Calculated properties

[an optimally tuned hybrid (PBE-based)] CuAu-ordered InGaP2 in P-4m2: tuned amount of Fock exchange in the short range = 22.2 %, mean-square spread of the Wannier orbital chosen for optimal tuning = 3.29 Å²
[an optimally tuned hybrid (PBE-based)] KSb3O5 in P21/c: tuned amount of Fock exchange in the short range = 20.8 %, mean-square spread of the Wannier orbital chosen for optimal tuning = 1.45 Å²
[an optimally tuned hybrid (PBE-based)] Mg₂RuH₆ in No. 148: tuned amount of Fock exchange in the short range = 17.1 %, mean-square spread of the Wannier orbital chosen for optimal tuning = 1.60 Å²
[an optimally tuned hybrid (PBE-based)] α-copper gallium oxide: tuned amount of Fock exchange in the short range = 26.1 %, mean-square spread of the Wannier orbital chosen for optimal tuning = 0.97 Å²
[an optimally tuned hybrid (PBE-based)] K2MoSe4 in P21/m: tuned amount of Fock exchange in the short range = 22.6 %, mean-square spread of the Wannier orbital chosen for optimal tuning = 2.72 Å²
[an optimally tuned hybrid (PBE-based)] NaAuBr2 in Pmmn: tuned amount of Fock exchange in the short range = 41.9 %, mean-square spread of the Wannier orbital chosen for optimal tuning = 2.36 Å²
[an optimally tuned hybrid (PBE-based)] double perovskite cesium silver indium bromide: tuned amount of Fock exchange in the short range = 43.3 %, mean-square spread of the Wannier orbital chosen for optimal tuning = 1.91 Å²
[an optimally tuned hybrid (PBE-based)] SrGa₄O₇ in No. 15: tuned amount of Fock exchange in the short range = 28.0 %, mean-square spread of the Wannier orbital chosen for optimal tuning = 1.02 Å²
[an optimally tuned hybrid (PBE-based)] CsInSBr₂ in No. 64: tuned amount of Fock exchange in the short range = 29.6 %, mean-square spread of the Wannier orbital chosen for optimal tuning = 2.19 Å²
[an optimally tuned hybrid (PBE-based)] magnesium tungstate in No. 12: tuned amount of Fock exchange in the short range = 25.8 %, mean-square spread of the Wannier orbital chosen for optimal tuning = 1.06 Å²
[an optimally tuned hybrid (PBE-based)] Hg₃Sb₂Se₆ in No. 217: tuned amount of Fock exchange in the short range = 23.6 %, mean-square spread of the Wannier orbital chosen for optimal tuning = 3.91 Å²
[an optimally tuned hybrid (PBE-based)] GaGe2P in R3m: tuned amount of Fock exchange in the short range = 23.9 %, mean-square spread of the Wannier orbital chosen for optimal tuning = 4.33 Å²
[an optimally tuned hybrid (PBE-based)] gallium antimonate in No. 65: tuned amount of Fock exchange in the short range = 26.2 %, mean-square spread of the Wannier orbital chosen for optimal tuning = 0.84 Å²
[an optimally tuned hybrid (PBE-based)] Ga₄Al₂O₉ in No. 12: tuned amount of Fock exchange in the short range = 32.2 %, mean-square spread of the Wannier orbital chosen for optimal tuning = 0.93 Å²
[an optimally tuned hybrid (PBE-based)] CaGeS₂ in No. 11: tuned amount of Fock exchange in the short range = 34.6 %, mean-square spread of the Wannier orbital chosen for optimal tuning = 2.08 Å²
[an optimally tuned hybrid (PBE-based)] Li₂BaSnSe₄ in No. 121: tuned amount of Fock exchange in the short range = 34.8 %, mean-square spread of the Wannier orbital chosen for optimal tuning = 2.74 Å²
[an optimally tuned hybrid (PBE-based)] BiTaO4 in C2/c: tuned amount of Fock exchange in the short range = 21.6 %, mean-square spread of the Wannier orbital chosen for optimal tuning = 1.06 Å²
[an optimally tuned hybrid (PBE-based)] CsCuO in No. 63: tuned amount of Fock exchange in the short range = 26.5 %, mean-square spread of the Wannier orbital chosen for optimal tuning = 1.46 Å²
[an optimally tuned hybrid (PBE-based)] defect chalcopyrite cadmium indium telluride: tuned amount of Fock exchange in the short range = 30.2 %, mean-square spread of the Wannier orbital chosen for optimal tuning = 3.56 Å²
[an optimally tuned hybrid (PBE-based)] YSeCl in Pmmn: tuned amount of Fock exchange in the short range = 36.7 %, mean-square spread of the Wannier orbital chosen for optimal tuning = 2.44 Å²
[an optimally tuned hybrid (PBE-based)] LiCuNb₂O₆ in No. 146: tuned amount of Fock exchange in the short range = 27.6 %, mean-square spread of the Wannier orbital chosen for optimal tuning = 2.08 Å²
[an optimally tuned hybrid (PBE-based)] fergusonite lanthanum niobate: tuned amount of Fock exchange in the short range = 23.3 %, mean-square spread of the Wannier orbital chosen for optimal tuning = 1.12 Å²
[an optimally tuned hybrid (PBE-based)] potassium hexafluoroiodate in No. 148: tuned amount of Fock exchange in the short range = 46.0 %, mean-square spread of the Wannier orbital chosen for optimal tuning = 4.37 Å²
[an optimally tuned hybrid (PBE-based)] Rb₂PtH₃I₃ in No. 157: tuned amount of Fock exchange in the short range = 44.9 %, mean-square spread of the Wannier orbital chosen for optimal tuning = 2.58 Å²